DFT results

## rhombohedral NiCo3O8 (nickel cobalt oxide) (space group R-3m)
r²SCAN+U+rVV10 results
mass density: 5.10 g/cm³
energy relative to competing phases: 189 meV atom⁻¹

## Ba2SrTi2O7 (space group I4/mmm), (001) surface
band alignment in G0W0 (on r²SCAN's bands) results
G0W0 ionization potential: 4.24 eV
EA (G0W0): 0.47 eV

## monoclinic MnB2O4 (space group P21/c)
r²SCAN+U results
calculated smallest direct gap: 4.92 eV

## orthorhombic MgZnO2 (magnesium zinc oxide) (space group Pna21)
HSE06 hybrid DFT results
remark: or more
smallest HSE06 direct gap between the first and second conduction bands near the band edge: 3 eV

## orthorhombic intermetallic AgIn(210) surface (space group Pnma)
r2SCAN meta-GGA results
γ_surf: 0.53 J/m²

## KMg2Cd2As3 (space group R-3m)
RPBE results
remark: +1.21 eV on another face
RPBE-calculated nitrogen adsorption energy ΔE_N*: 2.49 eV

## wolframite-type MgMoO4, silver at an interstitial site (Ag_i)
the study of a defect (r²SCAN, against HSE06's band edges) results
defect formation enthalpy at mid-gap EF under the growth conditions most favourable to the defect: 3.18 eV
ΔEf of the interstitial (EF at mid-gap, μ of the pure element): 3.18 eV

## monoclinic Cu3Ni4MnV16O48 (space group C2)
HSE06 hybrid DFT results
remark: the magnetic order is undecided
maximum on-site magnetic moment: 4.18 μ_B
saturation magnetisation μ_0M_s: 0.12 T